Relaxed structures from a DFT study of interstitial H near the interface of amorphous Al2O3 on monolayer MoS2

They can include metastable forms and reference structures, such as a clean host or a free molecule. Learned potentials proposed many of the starting structures, and made any amorphous part.

A periodic cell (Al60H9Mo16O94S32, charge -1), relaxed in r2SCAN+rVV10:
211
Lattice="12.6898 0 0 0 10.9897 0 0 0 19.6064" pbc="T T T"
H 10.338 5.139 0.318
S 11.298 4.592 1.185
S 9.888 1.727 1.477
S 3.533 1.753 1.528
S 6.695 1.752 1.486
S 5.098 4.496 1.499
S 8.245 4.505 1.457
S 0.391 7.241 1.46
S 3.54 7.227 1.499
S 6.686 7.253 1.488
S 9.843 7.279 1.457
S 1.969 9.989 1.526
S 5.126 9.993 1.499
S 8.284 9.995 1.487
S 11.441 9.997 1.508
S 0.341 1.817 1.617
S 1.896 4.465 1.558
Mo 8.286 0.84 3.036
Mo 6.698 3.583 3.047
Mo 9.883 3.618 2.962
Mo 8.281 6.332 3.02
Mo 11.442 6.307 2.95
Mo 0.34 9.057 3.036
Mo 1.955 0.829 3.088
Mo 5.127 0.832 3.062
Mo 11.464 0.82 3.079
Mo 3.542 3.583 3.088
Mo 1.96 6.315 3.061
Mo 5.123 6.322 3.061
Mo 3.556 9.056 3.058
Mo 6.712 9.078 3.055
Mo 9.867 9.082 3.053
Mo 0.399 3.579 3.229
S 3.553 1.736 4.625
S 6.719 1.754 4.61
S 9.87 1.788 4.572
S 5.141 4.494 4.63
S 8.317 4.496 4.572
S 11.423 4.54 4.562
S 0.334 7.218 4.572
S 3.54 7.236 4.622
S 6.72 7.241 4.609
S 9.893 7.221 4.565
S 1.936 9.943 4.578
S 5.131 9.988 4.619
S 8.296 10.004 4.612
S 11.461 9.968 4.617
S 0.361 1.704 4.683
S 1.998 4.532 4.682
H 2.004 10.646 6.572
H 8.398 6.896 6.757
H 9.035 1.805 6.997
H 3.214 2.314 7.304
O 11.413 3.496 7.321
O 2.248 2.626 7.367
O 2.291 10.899 7.466
O 11.674 6.567 7.707
O 8.55 6.863 7.714
O 10.56 9.133 7.68
O 12.353 0.628 7.841
O 9.453 1.597 7.839
O 4.735 2.036 7.789
O 0.767 8.884 7.871
O 6.674 4.546 8.017
Al 11.23 2.006 8.133
O 3.889 4.788 8.096
Al 12.027 4.872 8.118
O 1.096 5.333 8.066
Al 1.34 1.306 8.236
Al 10.251 7.533 8.194
Al 12.011 9.861 8.226
Al 0.784 7.131 8.299
O 2.752 7.567 8.322
Al 5.279 3.599 8.402
O 4.58 9.891 8.426
Al 2.24 4.061 8.456
Al 2.53 9.368 8.465
Al 7.151 6.064 8.61
O 5.649 7.131 8.576
Al 5.188 0.606 8.689
Al 3.991 6.413 8.758
O 6.857 1.066 9.128
O 0.506 2.749 9.236
Al 8.58 1.397 9.4
Al 5.561 8.727 9.358
O 2.364 1.097 9.673
O 10.844 1.924 9.898
O 11.596 4.809 9.859
O 10.126 7.204 9.905
O 0.261 7.297 10.012
O 12.037 9.893 10.018
O 2.666 3.76 10.142
O 9.38 0.021 10.176
O 5.294 3.397 10.205
O 6.921 9.337 10.244
O 2.181 9.643 10.238
O 7.613 6.179 10.322
O 4.879 0.548 10.501
O 3.743 6.153 10.519
O 8.046 2.56 10.645
Al 1.655 2.4 10.653
Al 11.819 3.231 10.657
Al 11.209 0.276 10.809
Al 11.556 6.379 10.755
Al 3.15 0.14 10.948
Al 6.229 1.917 10.87
O 4.679 8.567 10.873
Al 0.596 8.837 10.911
Al 4.026 4.442 11.113
Al 8.255 10.087 11.104
Al 8.958 7.127 11.324
O 0.11 0.953 11.396
Al 3.45 7.559 11.618
Al 5.652 9.937 11.749
O 0.533 3.253 11.842
Al 6.855 5.592 11.799
O 9.193 8.817 11.857
O 7.075 0.172 12.001
O 10.597 3.503 12.031
O 2.623 1.659 12.142
Al 8.871 3.116 12.069
O 10.263 6.204 12.107
O 1.791 7.928 12.134
O 5.33 4.96 12.325
O 12.6 5.699 12.267
O 12.085 8.415 12.338
O 3.931 10.333 12.412
O 10.646 10.821 12.512
O 5.882 2.278 12.64
O 2.912 4.356 12.631
O 7.733 4.302 12.684
O 7.767 6.784 12.746
Al 0.767 1.546 12.909
Al 10.579 9.105 13.038
Al 1.048 4.43 13.106
Al 10.983 4.915 13.095
Al 0.509 7.162 13.147
O 8.842 1.798 13.211
O 6.24 9.014 13.187
O 4.055 7.135 13.274
Al 7.104 1.244 13.63
Al 3.238 2.702 13.642
Al 10.341 1.048 13.72
Al 6.081 3.81 13.74
O 1.431 0.024 13.773
Al 3.17 10.798 13.865
Al 3.48 5.577 13.986
O 12.023 1.55 14.094
O 1.503 2.847 14.15
Al 8.149 5.708 14.102
O 1.623 5.863 14.147
Al 4.953 8.364 14.17
O 12.22 4.345 14.326
O 9.672 4.771 14.313
O 4.327 3.893 14.55
O 9.501 8.627 14.481
O 3.782 1.262 14.64
O 12.167 7.147 14.69
O 6.895 2.603 14.838
O 6.598 5.246 14.799
Al 7.528 9.135 14.763
O 6.987 10.895 14.811
O 3.704 9.476 14.928
O 11.728 9.752 14.938
Al 0.3 10.928 15.102
O 9.799 0.435 15.23
Al 12.614 2.816 15.397
O 6.075 8.238 15.506
Al 0.084 5.63 15.682
O 3.782 5.996 15.723
O 8.494 6.547 15.725
Al 10.14 7.131 15.79
Al 9.921 4.341 16.048
Al 12.579 8.362 16.018
Al 10.079 9.803 16.041
O 1.208 9.584 16.138
O 10.827 2.817 16.248
O 0.544 1.274 16.263
Al 4.128 1.403 16.388
Al 4.311 4.407 16.43
O 11.03 5.668 16.406
O 8.292 9.612 16.436
O 0.689 4.103 16.517
Al 2.926 9.519 16.509
Al 7.02 2.744 16.605
Al 7.092 5.488 16.583
Al 7.111 0.009 16.659
Al 9.877 1.392 16.704
O 1.017 6.958 16.668
O 3.339 2.917 16.792
O 8.344 4.12 16.791
O 10.934 8.339 16.79
O 5.771 1.293 16.892
O 5.891 4.082 17.039
Al 2.731 6.635 17.021
O 3.048 0.178 17.2
O 8.186 1.437 17.159
Al 5.62 8.072 17.198
O 3.688 8.15 17.337
O 10.602 10.98 17.491
Al 1.997 3.742 17.609
Al 1.407 0.774 17.694
O 6.348 6.632 17.678
O 6.001 9.774 17.707
O 2.967 5.149 17.913
H 11.379 10.828 18.067
H 5.52 10.194 18.431
O 1.546 2.334 18.595
O 0.36 10.735 18.58
H 0.617 10.18 19.318
H 1.007 2.329 19.419

A periodic cell (Al60H9Mo16O94S32, charge +1), relaxed in r2SCAN+rVV10:
211
Lattice="12.6898 0 0 0 10.9897 0 0 0 19.6064" pbc="T T T"
S 3.591 1.656 1.52
S 6.763 1.655 1.513
S 9.93 1.655 1.521
S 1.993 4.398 1.545
S 5.17 4.399 1.518
S 8.344 4.403 1.512
S 11.527 4.402 1.513
S 0.42 7.148 1.499
S 3.598 7.138 1.512
S 6.758 7.146 1.52
S 9.924 7.157 1.511
S 2.02 9.889 1.533
S 5.18 9.891 1.516
S 8.344 9.894 1.518
S 11.49 9.895 1.531
S 0.391 1.666 1.592
Mo 2.01 0.743 3.082
Mo 5.175 0.736 3.072
Mo 8.342 0.735 3.076
Mo 11.506 0.729 3.094
Mo 0.409 3.505 3.112
Mo 3.59 3.484 3.086
Mo 6.76 3.487 3.075
Mo 9.934 3.497 3.071
Mo 2.005 6.239 3.072
Mo 5.175 6.224 3.079
Mo 8.347 6.231 3.07
Mo 11.521 6.241 3.057
Mo 0.401 8.973 3.063
Mo 3.605 8.963 3.073
Mo 6.765 8.98 3.078
Mo 9.925 8.982 3.085
S 3.596 1.646 4.633
S 6.758 1.654 4.634
S 9.924 1.665 4.628
S 2.009 4.42 4.65
S 5.177 4.395 4.642
S 8.347 4.402 4.635
S 11.506 4.438 4.623
S 3.592 7.141 4.639
S 6.763 7.146 4.635
S 9.937 7.147 4.626
S 0.413 7.15 4.625
S 1.996 9.871 4.593
S 5.178 9.896 4.635
S 8.343 9.898 4.644
S 11.518 9.886 4.643
S 0.413 1.653 4.654
H 1.931 10.65 6.594
H 8.323 7.002 6.766
H 8.997 2.009 7.052
H 3.198 2.331 7.314
O 11.394 3.513 7.322
O 2.229 2.641 7.365
O 2.261 10.919 7.465
O 11.654 6.584 7.686
O 8.514 6.901 7.71
O 10.54 9.151 7.66
O 12.332 0.652 7.836
O 9.419 1.658 7.842
O 4.706 2.049 7.781
O 0.745 8.906 7.865
O 6.644 4.561 7.996
Al 11.208 2.025 8.14
O 3.853 4.797 8.103
Al 12.009 4.895 8.114
O 1.076 5.351 8.063
Al 1.323 1.325 8.244
Al 10.23 7.55 8.178
Al 11.988 9.88 8.224
Al 0.77 7.152 8.299
O 2.725 7.584 8.319
Al 5.247 3.617 8.395
O 4.53 9.906 8.428
Al 2.201 4.066 8.477
Al 2.513 9.387 8.467
Al 7.118 6.079 8.595
O 5.611 7.14 8.574
Al 5.149 0.621 8.691
Al 3.953 6.423 8.763
O 6.819 1.098 9.128
O 0.51 2.778 9.239
Al 8.54 1.426 9.389
Al 5.514 8.735 9.352
O 2.358 1.111 9.679
O 10.859 1.943 9.908
O 11.585 4.831 9.853
O 10.112 7.205 9.885
O 0.24 7.322 10.012
O 12.011 9.913 10.015
O 9.362 0.058 10.15
O 5.267 3.417 10.199
O 2.646 3.781 10.167
O 6.875 9.372 10.213
O 2.162 9.654 10.245
O 7.597 6.195 10.304
O 4.862 0.553 10.51
O 3.708 6.18 10.53
O 8.025 2.591 10.636
Al 1.646 2.409 10.664
Al 11.816 3.263 10.655
Al 11.537 6.398 10.743
Al 11.204 0.307 10.805
Al 6.206 1.948 10.848
O 4.651 8.583 10.884
Al 0.572 8.863 10.911
Al 3.131 0.144 10.955
Al 8.223 10.112 11.045
Al 4.008 4.475 11.116
Al 8.938 7.131 11.287
O 0.123 0.948 11.405
Al 3.41 7.585 11.628
Al 5.635 9.965 11.723
Al 6.846 5.62 11.782
O 9.151 8.831 11.784
O 0.518 3.262 11.853
O 7.071 0.186 11.986
O 10.589 3.528 12.024
Al 8.869 3.131 12.052
O 10.241 6.229 12.106
O 2.626 1.682 12.158
O 1.751 7.953 12.154
O 5.332 4.979 12.309
O 12.575 5.722 12.266
O 12.041 8.445 12.341
O 3.922 10.35 12.431
O 10.624 10.846 12.507
O 5.888 2.297 12.628
O 7.736 4.328 12.68
O 2.886 4.411 12.66
O 7.756 6.807 12.737
Al 0.755 1.559 12.918
Al 10.497 9.122 12.952
Al 1.021 4.459 13.1
Al 10.975 4.934 13.085
O 8.841 1.812 13.198
Al 0.448 7.199 13.152
O 6.237 9.036 13.165
O 4.018 7.161 13.31
Al 7.106 1.25 13.582
Al 3.231 2.727 13.63
Al 10.333 1.062 13.73
Al 6.107 3.833 13.687
O 1.432 0.055 13.799
Al 3.172 10.848 13.881
Al 3.397 5.632 14.015
O 12.014 1.566 14.116
Al 8.164 5.723 14.077
Al 4.934 8.421 14.146
O 1.502 2.871 14.155
O 1.557 5.916 14.166
O 12.212 4.363 14.325
O 9.679 4.776 14.319
O 9.436 8.766 14.424
O 4.367 3.902 14.506
O 3.785 1.312 14.676
O 12.064 7.176 14.709
Al 7.524 9.137 14.686
O 6.924 2.608 14.819
O 6.618 5.253 14.809
O 6.953 10.913 14.784
O 3.715 9.53 14.945
O 11.71 9.819 15.027
Al 0.306 10.965 15.129
O 9.749 0.508 15.273
Al 12.668 2.855 15.391
O 6.064 8.254 15.479
Al 0.101 5.657 15.679
O 8.543 6.576 15.694
O 3.669 5.915 15.804
Al 10.221 7.092 15.787
Al 9.957 4.348 16.043
Al 12.552 8.417 16.041
Al 10.033 9.807 16.016
O 1.207 9.631 16.18
O 0.551 1.313 16.285
O 10.886 2.852 16.288
Al 4.421 4.378 16.272
Al 4.139 1.456 16.421
O 11.061 5.649 16.446
O 8.247 9.651 16.44
Al 7.014 2.829 16.547
O 0.745 4.137 16.491
Al 2.929 9.545 16.518
Al 7.149 5.546 16.572
O 0.979 7.022 16.646
Al 6.989 10.914 16.59
Al 10.038 1.404 16.721
O 3.408 3.016 16.845
O 8.369 4.112 16.779
O 10.883 8.357 16.793
O 5.836 1.342 16.895
O 5.928 4.131 17.047
Al 2.658 6.641 17.116
O 3.076 0.218 17.223
Al 5.581 8.058 17.163
O 8.272 1.475 17.33
O 3.673 8.149 17.326
Al 2.021 3.832 17.646
O 10.594 10.979 17.559
Al 1.422 0.806 17.706
O 6.386 6.67 17.666
O 5.908 9.787 17.664
H 11.407 10.808 18.082
O 2.719 5.296 18.187
H 8.203 1.5 18.3
H 5.433 10.189 18.402
O 1.581 2.375 18.589
O 0.372 10.797 18.632
H 0.649 10.12 19.252
H 1.045 2.378 19.406

A periodic cell (Al60H9Mo16O94S32, net moment 1 μB), relaxed in r2SCAN+rVV10:
211
Lattice="12.6898 0 0 0 10.9897 0 0 0 19.6064" pbc="T T T"
H 9.893 6.091 0.334
S 9.897 7.07 1.317
S 3.568 1.689 1.517
S 6.732 1.683 1.516
S 9.904 1.679 1.531
S 1.97 4.425 1.531
S 5.141 4.428 1.504
S 8.305 4.403 1.494
S 11.512 4.402 1.495
S 0.409 7.194 1.469
S 3.572 7.179 1.495
S 6.717 7.195 1.495
S 1.997 9.929 1.523
S 5.157 9.934 1.513
S 8.33 9.937 1.535
S 11.449 9.937 1.547
S 0.366 1.696 1.589
Mo 1.979 6.272 3.049
Mo 8.319 6.255 3.01
Mo 11.495 6.263 2.996
Mo 0.374 9.011 3.047
Mo 1.985 0.778 3.078
Mo 5.15 0.774 3.076
Mo 8.307 0.78 3.088
Mo 11.488 0.774 3.107
Mo 0.39 3.537 3.106
Mo 3.563 3.52 3.078
Mo 6.726 3.518 3.069
Mo 9.908 3.528 3.063
Mo 5.149 6.26 3.058
Mo 3.579 9.001 3.065
Mo 6.742 9.017 3.071
Mo 9.897 9.076 3.154
S 3.569 1.685 4.629
S 6.723 1.701 4.643
S 9.897 1.713 4.635
S 5.149 4.439 4.632
S 1.984 4.463 4.639
S 8.32 4.455 4.611
S 11.48 4.49 4.602
S 0.376 7.178 4.588
S 3.565 7.173 4.62
S 6.749 7.171 4.604
S 9.91 7.175 4.564
S 1.969 9.902 4.581
S 5.151 9.926 4.63
S 0.398 1.699 4.657
S 11.518 9.938 4.67
S 8.293 9.953 4.676
H 1.974 10.625 6.577
H 8.367 6.932 6.75
H 9.066 1.977 7.057
H 3.227 2.322 7.303
O 2.255 2.629 7.348
O 11.402 3.509 7.313
O 2.299 10.898 7.449
O 10.561 9.144 7.645
O 11.666 6.582 7.679
O 8.536 6.877 7.702
O 12.364 0.638 7.822
O 4.728 2.031 7.771
O 0.769 8.894 7.849
O 9.47 1.643 7.863
O 6.655 4.55 7.998
O 1.087 5.339 8.049
O 3.866 4.781 8.101
Al 12.018 4.892 8.102
Al 1.356 1.305 8.219
Al 11.268 2.029 8.164
Al 10.243 7.549 8.176
Al 12.011 9.869 8.208
Al 0.789 7.142 8.289
O 2.745 7.567 8.308
Al 5.262 3.598 8.396
O 4.561 9.883 8.432
Al 2.209 4.05 8.467
Al 2.541 9.371 8.462
Al 7.138 6.066 8.598
O 5.632 7.128 8.58
Al 5.171 0.604 8.688
Al 3.973 6.408 8.76
O 6.841 1.069 9.117
O 0.512 2.759 9.202
Al 8.558 1.4 9.39
Al 5.546 8.72 9.371
O 2.377 1.1 9.659
O 11.587 4.836 9.84
O 10.892 1.93 9.928
O 10.12 7.226 9.885
O 0.26 7.312 9.996
O 12.034 9.898 9.996
O 9.381 0.04 10.159
O 5.271 3.386 10.192
O 2.64 3.758 10.155
O 6.912 9.341 10.239
O 2.183 9.646 10.232
O 7.618 6.185 10.303
O 4.876 0.54 10.502
O 3.719 6.158 10.521
Al 1.63 2.378 10.647
O 8.036 2.57 10.632
Al 11.798 3.283 10.666
Al 11.548 6.408 10.741
Al 11.237 0.286 10.805
Al 6.218 1.92 10.859
O 4.675 8.56 10.895
Al 0.598 8.851 10.899
Al 3.145 0.139 10.95
Al 4.009 4.447 11.108
Al 8.252 10.102 11.082
Al 8.951 7.146 11.304
O 0.178 0.91 11.387
Al 3.442 7.552 11.638
O 0.508 3.242 11.833
Al 6.855 5.607 11.777
O 9.186 8.834 11.839
Al 5.651 9.945 11.751
O 7.077 0.176 11.995
O 10.576 3.539 12.02
O 2.63 1.668 12.141
Al 8.86 3.124 12.057
O 10.258 6.234 12.092
O 1.782 7.933 12.138
O 12.589 5.706 12.246
O 5.336 4.964 12.287
O 12.073 8.425 12.314
O 3.93 10.345 12.426
O 10.658 10.836 12.497
O 5.889 2.281 12.627
O 2.89 4.386 12.64
O 7.729 4.317 12.679
O 7.757 6.799 12.729
Al 0.772 1.538 12.912
Al 10.567 9.117 13.014
Al 1.021 4.434 13.09
Al 10.967 4.945 13.085
Al 0.479 7.175 13.132
O 8.844 1.808 13.201
O 6.232 9.022 13.193
O 4.032 7.13 13.322
Al 7.106 1.249 13.621
Al 3.228 2.707 13.617
Al 10.342 1.055 13.71
Al 6.107 3.82 13.689
O 1.437 0.033 13.797
Al 3.174 10.823 13.881
Al 3.403 5.597 14.02
O 12.024 1.553 14.086
O 1.498 2.859 14.136
Al 8.133 5.737 14.097
O 1.573 5.884 14.147
Al 4.938 8.391 14.174
O 12.202 4.352 14.305
O 9.664 4.811 14.307
O 4.358 3.888 14.486
O 9.494 8.656 14.464
O 3.765 1.296 14.665
O 12.107 7.157 14.669
O 6.903 2.623 14.824
O 6.582 5.259 14.804
Al 7.517 9.143 14.761
O 6.974 10.907 14.806
O 3.687 9.494 14.942
O 11.74 9.759 14.93
Al 0.287 10.956 15.111
O 9.8 0.437 15.218
Al 12.619 2.837 15.385
O 6.056 8.241 15.507
Al 0.086 5.648 15.663
O 8.495 6.582 15.709
Al 10.166 7.134 15.742
O 3.668 5.874 15.818
Al 9.941 4.352 16.031
Al 12.566 8.385 16
Al 10.064 9.804 16.029
O 10.832 2.824 16.229
O 1.178 9.637 16.221
O 0.536 1.303 16.263
Al 4.451 4.338 16.253
Al 4.113 1.441 16.417
O 11.038 5.676 16.405
O 8.277 9.626 16.432
O 0.707 4.123 16.479
Al 2.915 9.531 16.523
Al 7.1 0.026 16.65
Al 7.055 2.761 16.591
Al 7.129 5.52 16.588
O 0.994 7.01 16.621
Al 9.882 1.401 16.685
O 3.386 3.018 16.824
O 8.371 4.142 16.784
O 10.92 8.348 16.777
O 5.769 1.323 16.889
O 8.193 1.447 17.148
O 5.941 4.099 17.051
Al 2.668 6.623 17.119
O 3.044 0.205 17.217
Al 5.609 8.082 17.201
O 3.674 8.144 17.335
O 10.603 0.003 17.484
Al 1.998 3.826 17.622
Al 1.39 0.787 17.689
O 6.373 6.658 17.687
O 5.982 9.794 17.698
H 11.375 10.866 18.068
O 2.652 5.294 18.212
H 5.472 10.232 18.39
O 1.553 2.365 18.563
O 0.358 10.842 18.703
H 0.564 9.972 19.047
H 1.028 2.369 19.386

A periodic cell (Al60H9Mo16O94S32, net moment 1 μB), relaxed in r2SCAN+rVV10:
211
Lattice="12.6898 0 0 0 10.9897 0 0 0 19.6064" pbc="T T T"
S 3.578 1.713 1.502
S 6.743 1.712 1.496
S 9.914 1.713 1.505
S 1.976 4.462 1.512
S 5.155 4.46 1.496
S 8.329 4.462 1.487
S 11.507 4.467 1.492
S 0.401 7.215 1.487
S 3.582 7.2 1.494
S 6.742 7.211 1.504
S 9.907 7.221 1.498
S 2 9.952 1.524
S 5.167 9.953 1.501
S 8.327 9.954 1.505
S 11.468 9.953 1.528
S 0.37 1.721 1.585
Mo 6.742 3.547 3.048
Mo 9.918 3.558 3.048
Mo 1.984 6.299 3.049
Mo 8.327 6.291 3.047
Mo 11.502 6.301 3.039
Mo 1.998 0.806 3.067
Mo 5.158 0.797 3.054
Mo 8.323 0.797 3.054
Mo 11.478 0.785 3.082
Mo 3.572 3.545 3.056
Mo 0.389 3.572 3.083
Mo 5.161 6.283 3.057
Mo 0.379 9.033 3.054
Mo 3.592 9.023 3.054
Mo 6.748 9.039 3.062
Mo 9.902 9.041 3.073
S 0.396 1.719 4.627
S 3.584 1.714 4.607
S 6.741 1.718 4.61
S 9.903 1.732 4.604
S 1.993 4.479 4.616
S 5.161 4.453 4.611
S 8.329 4.462 4.603
S 11.489 4.497 4.598
S 0.398 7.206 4.605
S 3.576 7.199 4.612
S 6.747 7.203 4.614
S 9.915 7.203 4.607
S 1.984 9.936 4.577
S 11.497 9.945 4.629
S 5.162 9.957 4.613
S 8.322 9.962 4.624
H 1.997 10.684 6.592
H 8.39 6.966 6.774
H 8.887 1.597 6.928
H 3.198 2.301 7.314
O 11.413 3.485 7.308
O 2.24 2.63 7.381
O 2.249 10.92 7.501
O 11.675 6.523 7.746
O 8.554 6.885 7.726
O 10.561 9.117 7.725
O 12.309 0.639 7.831
O 9.361 1.543 7.763
O 4.734 2.058 7.81
O 0.749 8.878 7.9
Al 11.117 1.978 8.034
O 6.698 4.561 8.017
O 3.925 4.823 8.061
O 1.104 5.328 8.073
Al 12.042 4.817 8.173
Al 10.261 7.507 8.215
Al 12.005 9.87 8.245
Al 1.288 1.336 8.263
Al 0.764 7.118 8.31
O 2.749 7.58 8.337
Al 5.303 3.621 8.398
Al 2.295 4.099 8.408
O 4.571 9.918 8.431
Al 2.504 9.377 8.473
Al 7.158 6.083 8.607
O 5.657 7.155 8.577
Al 5.2 0.624 8.693
Al 4.004 6.439 8.752
O 6.862 1.094 9.153
O 0.501 2.75 9.27
Al 8.611 1.432 9.405
Al 5.544 8.747 9.356
O 2.311 1.113 9.711
O 10.694 1.937 9.787
O 11.607 4.728 9.909
O 10.138 7.161 9.926
O 0.246 7.281 10.031
O 12.047 9.94 10.049
O 2.722 3.819 10.102
O 9.338 0 10.178
O 5.322 3.442 10.215
O 7.612 6.191 10.325
O 6.892 9.352 10.259
O 2.162 9.655 10.252
O 4.868 0.579 10.506
O 3.775 6.178 10.522
Al 1.72 2.506 10.637
O 8.04 2.575 10.66
Al 11.84 3.064 10.669
Al 11.089 0.268 10.79
Al 11.558 6.309 10.758
Al 3.143 0.153 10.941
Al 6.234 1.941 10.858
O 4.659 8.595 10.875
Al 0.578 8.827 10.911
Al 4.057 4.479 11.116
Al 8.227 10.075 11.118
Al 8.966 7.108 11.323
O 12.503 1.192 11.403
Al 3.443 7.576 11.618
Al 5.636 9.951 11.748
O 0.596 3.315 11.842
Al 6.856 5.604 11.794
O 9.179 8.8 11.852
O 7.066 0.17 12.022
O 2.589 1.68 12.134
Al 8.877 3.118 12.073
O 10.616 3.44 12.063
O 10.244 6.158 12.132
O 1.784 7.932 12.142
O 12.596 5.716 12.303
O 5.34 4.981 12.358
O 12.075 8.44 12.351
O 3.918 10.355 12.415
O 10.587 10.812 12.528
O 5.88 2.289 12.646
O 2.931 4.377 12.638
O 7.742 4.316 12.69
O 7.761 6.791 12.754
Al 0.713 1.616 12.874
Al 10.555 9.102 13.031
Al 1.063 4.466 13.115
Al 10.992 4.872 13.094
O 8.821 1.805 13.218
Al 0.493 7.197 13.151
O 6.23 9.026 13.198
O 4.047 7.152 13.28
Al 7.101 1.239 13.614
Al 3.223 2.716 13.641
O 1.368 0.045 13.697
Al 10.328 1.065 13.718
Al 6.077 3.817 13.726
Al 3.109 10.801 13.845
Al 3.497 5.59 13.997
O 12.006 1.575 14.121
Al 8.173 5.692 14.073
O 1.494 2.873 14.159
O 1.631 5.863 14.187
Al 4.932 8.39 14.176
O 9.663 4.713 14.34
O 12.213 4.361 14.358
O 9.497 8.614 14.486
O 3.72 1.262 14.638
O 4.335 3.891 14.569
O 12.2 7.197 14.702
Al 7.509 9.146 14.741
O 6.909 2.621 14.838
O 6.637 5.228 14.815
O 6.973 10.909 14.823
O 3.678 9.498 14.925
O 11.696 9.797 14.962
Al 0.274 10.97 15.07
O 9.769 0.472 15.24
Al 12.652 2.837 15.406
O 6.061 8.255 15.517
Al 0.149 5.676 15.669
O 3.826 6.014 15.731
O 8.512 6.524 15.721
Al 10.139 7.186 15.785
Al 10.058 4.393 16.035
Al 12.577 8.402 16.032
Al 10.08 9.839 16.048
O 1.197 9.62 16.1
O 0.555 1.291 16.258
O 10.823 2.837 16.312
Al 4.043 1.376 16.38
O 11.081 5.741 16.399
O 8.289 9.614 16.426
O 0.711 4.132 16.528
Al 4.319 4.42 16.458
Al 7.06 5.585 16.546
Al 2.9 9.525 16.507
Al 6.825 2.617 16.573
Al 9.841 1.416 16.71
O 1.052 6.997 16.68
Al 7.098 10.963 16.666
O 3.36 2.923 16.817
O 10.928 8.375 16.803
O 5.694 1.237 16.866
O 5.95 4.089 17.032
O 8.498 4.29 17.025
Al 2.757 6.649 17.026
O 3.009 0.17 17.223
O 8.127 1.499 17.154
Al 5.596 8.103 17.212
O 3.691 8.174 17.34
O 10.543 0.022 17.518
Al 2.009 3.749 17.627
Al 1.366 0.766 17.709
O 6.316 6.652 17.683
O 6.021 9.78 17.745
O 3.012 5.148 17.898
H 8.6 4.18 17.983
H 11.323 10.856 18.09
H 5.572 10.178 18.503
O 1.529 2.336 18.59
O 0.311 10.711 18.559
H 0.538 10.202 19.341
H 1.018 2.333 19.432
